First-principles data

When Sr_K (site 3 of 3) in Sn2Zn2NaK3 (space group Pm) (on 1 of 12 sublattice sites) is calculated with HSE06 hybrid DFT, the computed widest gap near the Fermi level is 0.409 eV and the computed gap between filled and empty levels is 0.000 eV.